DFT results

transition-state theory on rev-vdW-DF2//r2SCAN+rVV10 gives the reaction BH3(g) → BH2* + H* (dissociative adsorption) at the two atoms of one dimer (bare Ge and bare Ge) on clean 2×1 surface of pseudomorphic Si0.75Ge0.25(001) with the Si in-plane lattice parameter (in-plane strain −1.0%) (periodic surface cell, 2.36 nm²) (remark: r2SCAN+rVV10 missed its lab check on barriers; one random arrangement of the alloy) a log10 of the rate constant of crossing the barrier in s⁻¹ (from the adsorbed state, 400 °C) of 12.0, a log10 of the rate constant of crossing the barrier in s⁻¹ (from the adsorbed state, 600 °C) of 12.3 and a log10 of the rate constant of crossing the barrier in s⁻¹ (from the adsorbed state, 800 °C) of 12.4.
transition-state theory on ωB97M-V//r2SCAN+rVV10 gives the reaction Si2H6(g) + H* → Si2H5* + H2(g) (exchange with a surface group; the molecule's Si atom gives one of its own H atoms to the leaving group, and takes the surface's) at a surface Ge atom next to Ge on H-covered Si(001)-2×1 (2.36 nm² cell) (remark: not checked against measurements) a log10 of the rate constant of crossing the barrier in s⁻¹ (from the adsorbed state, 800 °C) of 3.3 and a log10 of the rate constant of crossing the barrier in s⁻¹ (from the adsorbed state, 1000 °C) of 5.0.
transition-state theory on r2SCAN+rVV10 gives the reaction O-AlMe2* + H2O → O-AlMe(OH)* + CH4 (co-reactant's ligand exchange; following O-H* + AlMe3 → O-AlMe2* + CH4; the grafted Al is bonded to one O and one OH of the surface) on α-cristobalite SiO2(101) with 4.9 single Si-OH groups per nm² (periodic surface cell, 1.63 nm²) (remark: this method missed its lab check on barriers) a log10 of the rate constant of crossing the barrier in s⁻¹ (from the adsorbed state, 400 °C) of 7.1.
transition-state theory on r2SCAN+rVV10 predicts that the etch step (*Ge)2(*GeH)GeH + HF(g) + H2O(g) → (*Ge)(*GeH)GeHF + *GeH + H2O(g) (HF breaking the Ge-Ge back bond, with H2O as the proton's relay) on dimerized Ge(100)-(2×1) with one terminal Ge-H bond per dimer atom (supercell cross-section 1.28 nm²) (remark: this method missed its lab check on barriers) has a log10 of the rate constant of crossing the barrier in s⁻¹ (from the adsorbed state, 25 °C) of -16.8, a log10 of the rate constant of crossing the barrier in s⁻¹ (from the adsorbed state, 250 °C) of -4.5 and a log10 of the rate constant of crossing the barrier in s⁻¹ (from the adsorbed state, 600 °C) of 2.0.
transition-state theory on ωB97M-V//r2SCAN+rVV10 with a CCSD(T) cluster correction predicts that the reaction N-H* + SiH4 → N-SiH3* + H2 (first ligand exchange) on β-Si3N4(0001) with 6.0 NH2 and 6.0 NH per nm² (1.50 nm² cell) (remark: r2SCAN+rVV10 missed its lab check on barriers) has a log10 of the rate constant of crossing the barrier in s⁻¹ (from the adsorbed state, 300 °C) of -2.2 and a log10 of the rate constant of crossing the barrier in s⁻¹ (from the adsorbed state, 400 °C) of -0.2.
transition-state theory on HSE06-D3(BJ)//r2SCAN+rVV10 gives the reaction O-H* + AlEt3 → O-AlEt2* + C2H6 (first ligand exchange) on hydroxylated m-HfO2(-111) (2.3 terminal OH nm⁻², 2.3 bridging OH nm⁻²) (periodic surface cell, 1.31 nm²) (remark: r2SCAN+rVV10 missed its lab check on barriers; other bonds change too) a log10 of the rate constant of crossing the barrier in s⁻¹ (from the adsorbed state, 100 °C) of 6.8, a log10 of the rate constant of crossing the barrier in s⁻¹ (from the adsorbed state, 200 °C) of 8.1, a log10 of the rate constant of crossing the barrier in s⁻¹ (from the adsorbed state, 300 °C) of 8.8 and a log10 of the rate constant of crossing the barrier in s⁻¹ (from the adsorbed state, 400 °C) of 9.4.
transition-state theory on r2SCAN+rVV10 gives the reaction SiHCl3(g) → SiHCl2* + Cl* (dissociative adsorption) at the two atoms of one dimer (bare Si and bare Si) on hydrogen-covered Si(001)-(2×1) surface, apart from the reaction site, with one phosphorus atom in the nearest equivalent top-layer site that has no bond to the reaction site (H-free P, 2.36 nm² cell) (remark: this method missed its lab check on barriers) a log10 of the rate constant of crossing the barrier in s⁻¹ (from the adsorbed state, 800 °C) of 11.0 and a log10 of the rate constant of crossing the barrier in s⁻¹ (from the adsorbed state, 1000 °C) of 11.1.
transition-state theory on rev-vdW-DF2//r2SCAN+rVV10 gives the reaction GaH(g) + H* → GaH2* (insertion in a surface bond) at a surface Al atom on AlN(0001) with adsorbed H (3/4 ML H, 1.00 nm² supercell) (remark: not checked against measurements) a log10 of the rate constant of crossing the barrier in s⁻¹ (from the adsorbed state, 1100 °C) of 8.7, a log10 of the rate constant of crossing the barrier in s⁻¹ (from the adsorbed state, 1350 °C) of 9.4 and a log10 of the rate constant of crossing the barrier in s⁻¹ (from the adsorbed state, 1600 °C) of 10.0.
transition-state theory on r2SCAN+rVV10 predicts that the reaction SiH2Cl2(g) → SiH2Cl* + Cl* (dissociative adsorption) at the two atoms of the upper terrace's last dimer (bare Si and bare Si) on otherwise hydrogen-terminated Si(001) 2x1 surface with rebonded SB-type steps (periodic surface cell, 4.73 nm²) (remark: this method missed its lab check on barriers) has a log10 of the rate constant of crossing the barrier in s⁻¹ (from the adsorbed state, 800 °C) of 11.2.
transition-state theory on rev-vdW-DF2//r2SCAN+rVV10 gives the reaction CH3* + H* → CH2* + H2(g) (elimination from an adsorbed fragment; the group's H leaves with the other site's H, and its C atom bonds to that site) at two neighbouring top atoms (Si-CH3 and Si-H) on (0001)-oriented 4H-SiC with an otherwise H-saturated surface (slab area 0.98 nm² per cell) (remark: not checked against measurements) a log10 of the rate constant of crossing the barrier in s⁻¹ (1100 °C) of 0.3, a log10 of the rate constant of crossing the barrier in s⁻¹ (1350 °C) of 2.3 and a log10 of the rate constant of crossing the barrier in s⁻¹ (1600 °C) of 3.8.
transition-state theory on r2SCAN+rVV10 predicts that the reaction O-H* + BCl3 → O-BCl2* + HCl (first ligand exchange) on hydroxyl-covered α-Al2O3(0001) surface bearing 15.3 bridging OH groups nm⁻² (periodic surface cell, 1.37 nm²) (remark: this method missed its lab check on barriers; the products lie above the transition state) has a log10 of the rate constant of crossing the barrier in s⁻¹ (from the adsorbed state, 100 °C) of 9.5, a log10 of the rate constant of crossing the barrier in s⁻¹ (from the adsorbed state, 200 °C) of 10.2, a log10 of the rate constant of crossing the barrier in s⁻¹ (from the adsorbed state, 300 °C) of 10.6 and a log10 of the rate constant of crossing the barrier in s⁻¹ (from the adsorbed state, 400 °C) of 11.0.
transition-state theory on RPBE//r2SCAN+rVV10 predicts that the etch step *ReCl2 + *Cl → ReCl3(g) (the Re is an adatom, and takes Cl from the terrace) on Re(0001) with 5.7 Cl/nm² on the terrace (1.05 nm^2 surface supercell) (remark: not checked against measurements; the products lie above the transition state) has a log10 of the rate constant of crossing the barrier in s⁻¹ (25 °C) of -3.4, a log10 of the rate constant of crossing the barrier in s⁻¹ (250 °C) of 3.5 and a log10 of the rate constant of crossing the barrier in s⁻¹ (600 °C) of 7.1.
transition-state theory on r2SCAN+rVV10 gives the ligand transfer O* + Hacnac → O-H* + acnac* (acnac = 4-iminopent-2-en-2-olate), which hands acnac to a top Zr atom (originally bonded to 6 O) on uncovered monoclinic ZrO2 (-111) (1.33 nm^2 surface supercell) (remark: not checked against measurements; the barrier may be largely the molecule's release from another site) a log10 of the rate constant of crossing the barrier in s⁻¹ (from the adsorbed state, 150 °C) of 9.3, a log10 of the rate constant of crossing the barrier in s⁻¹ (from the adsorbed state, 250 °C) of 10.0 and a log10 of the rate constant of crossing the barrier in s⁻¹ (from the adsorbed state, 350 °C) of 10.4.
transition-state theory on rev-vdW-DF2//r2SCAN+rVV10 gives the reaction Hf(NMe2)3* → Hf(NMe2)2* + NMe2* (further dissociation; following Hf(NMe2)4 → Hf(NMe2)3* + NMe2*; the grafted Hf is bonded to one N of the surface) on bare TiN(100) (1.16 nm² cell) (remark: not checked against measurements; its electronic state is in doubt) a log10 of the rate constant of crossing the barrier in s⁻¹ (100 °C) of -9.5, a log10 of the rate constant of crossing the barrier in s⁻¹ (200 °C) of -4.7, a log10 of the rate constant of crossing the barrier in s⁻¹ (300 °C) of -1.6 and a log10 of the rate constant of crossing the barrier in s⁻¹ (400 °C) of 0.6.
transition-state theory on rev-vdW-DF2//r2SCAN+rVV10 gives the etch step *AlBr + *Br → AlBr2(g) (the Al is an adatom, and takes Br from the terrace) on Al(111) with 0.9 Br/nm² on the terrace (1.10 nm^2 surface supercell) (remark: not checked against measurements; the products lie above the transition state; the saddle may be that of another motion) a log10 of the rate constant of crossing the barrier in s⁻¹ (25 °C) of 11.8, a log10 of the rate constant of crossing the barrier in s⁻¹ (250 °C) of 12.1 and a log10 of the rate constant of crossing the barrier in s⁻¹ (600 °C) of 12.2.
transition-state theory on r2SCAN+rVV10 gives the reaction O-TiCl3* + H2O → O-TiCl2(OH)* + HCl (co-reactant's ligand exchange; following O-H* + TiCl4 → O-TiCl3* + HCl; the grafted Ti is bonded to one O and one OH of the surface) on hydroxylated (001) surface of anatase TiO2, bearing 4.7 terminal OH groups per square nanometre (periodic surface cell, 1.28 nm²) (remark: this method missed its lab check on barriers; a higher saddle may lie on the way; the barrier may be largely the molecule's release from another site) a log10 of the rate constant of crossing the barrier in s⁻¹ (from the adsorbed state, 400 °C) of 5.5.
transition-state theory on HSE06-D3(BJ)//r2SCAN+rVV10 predicts that the reaction Sc (adatom) + In (top layer) → Sc (top layer) + In (adatom) (an adatom's exchange into the top layer) on bare InN(11-20) (periodic surface cell, 1.40 nm²) (remark: not checked against measurements; its electronic state is in doubt) has a log10 of the rate constant of crossing the barrier in s⁻¹ (from an intermediate, 400 °C) of 12.0, a log10 of the rate constant of crossing the barrier in s⁻¹ (from an intermediate, 550 °C) of 12.1 and a log10 of the rate constant of crossing the barrier in s⁻¹ (from an intermediate, 700 °C) of 12.2.
transition-state theory on rev-vdW-DF2//r2SCAN+rVV10 predicts that the reaction Mg(C5H5)2(g) → MgC5H5* + C5H5* (dissociative adsorption; MgC5H5 goes to the Ga atom and C5H5 to the As atom) at two top atoms that surface each other across a trough (bare Ga and bare As) on clean GaAs(110) (1.35 nm² cell) (remark: r2SCAN+rVV10 missed its lab check on barriers; a lower path may exist) has a log10 of the rate constant of crossing the barrier in s⁻¹ (from an intermediate, 400 °C) of -2.0, a log10 of the rate constant of crossing the barrier in s⁻¹ (from an intermediate, 550 °C) of 0.8 and a log10 of the rate constant of crossing the barrier in s⁻¹ (from an intermediate, 700 °C) of 2.8.
transition-state theory on r2SCAN+rVV10 predicts that the etch step CCl4(g) → CCl3 (on 3 Cu) + Cl (on 3 Cu), where the CCl3 is held only through its Cl, with no bond from its C to the surface (CCl4 breaking its C-Cl bond) on clean Cu(111) surface (0.88 nm^2 surface supercell) (remark: not checked against measurements) has a log10 of the rate constant of crossing the barrier in s⁻¹ (from the adsorbed state, 25 °C) of 11.8.
transition-state theory on ωB97M-V//r2SCAN+rVV10 gives the ligand transfer F* + AlCl(CH3)2 → Cl* + AlF(CH3)2, which hands Cl to a top Zr atom (originally bonded to 6 F; already with 1 Cl in place of as many F) on (100) crystal plane of beta-phase ZrF4, as a surface (1.54 nm^2 surface supercell) (remark: r2SCAN+rVV10 missed its lab check on barriers; a higher saddle may lie on the way; a lower path may exist; the products lie above the transition state) a log10 of the rate constant of crossing the barrier in s⁻¹ (from the adsorbed state, 150 °C) of 5.3, a log10 of the rate constant of crossing the barrier in s⁻¹ (from the adsorbed state, 250 °C) of 6.6 and a log10 of the rate constant of crossing the barrier in s⁻¹ (from the adsorbed state, 350 °C) of 7.5.
transition-state theory on rev-vdW-DF2//r2SCAN+rVV10 predicts that the reaction Cl* + H* → HCl(g) (recombinative desorption) at two bonded surface atoms (Ge-Cl and Sn-H) on otherwise H-passivated Ge(110) surface (periodic surface cell, 1.36 nm²) (remark: r2SCAN+rVV10 missed its lab check on barriers) has a log10 of the rate constant of crossing the barrier in s⁻¹ (300 °C) of 0.5, a log10 of the rate constant of crossing the barrier in s⁻¹ (400 °C) of 2.4 and a log10 of the rate constant of crossing the barrier in s⁻¹ (500 °C) of 3.8.
transition-state theory on ωB97M-V//r2SCAN+rVV10 gives the etch step *La + *OH + HBr(g) → *La-Br + H2O(g) (HBr turning OH into H2O) on hydroxylated hexagonal La2O3(0001), with 10.0 OH per nm² (1.20 nm^2 surface supercell) (remark: not checked against measurements; a higher saddle may lie on the way; a lower path may exist; the products lie above the transition state; the saddle covers only a later part of the step; the saddle may be that of another motion; the surface has many forms, and lower ones may exist; the surface is metastable, as it has a lower form) a log10 of the rate constant of crossing the barrier in s⁻¹ (from the start of the path, 25 °C) of -0.9, a log10 of the rate constant of crossing the barrier in s⁻¹ (from the start of the path, 250 °C) of 5.1 and a log10 of the rate constant of crossing the barrier in s⁻¹ (from the start of the path, 600 °C) of 8.3.
transition-state theory on r2SCAN+rVV10 predicts that the reaction Cl* + AlMe2* → AlMe2Cl (ligand's removal by a reducing agent's fragment; following AlMe2Cl → AlMe2* + Cl*; the grafted Al is bonded to three Ir of the surface) on Ir(111) clean surface (periodic surface cell, 1.02 nm²) (remark: not checked against measurements; the products lie above the transition state) has a log10 of the rate constant of crossing the barrier in s⁻¹ (100 °C) of 9.9, a log10 of the rate constant of crossing the barrier in s⁻¹ (200 °C) of 10.5, a log10 of the rate constant of crossing the barrier in s⁻¹ (300 °C) of 10.9 and a log10 of the rate constant of crossing the barrier in s⁻¹ (400 °C) of 11.2.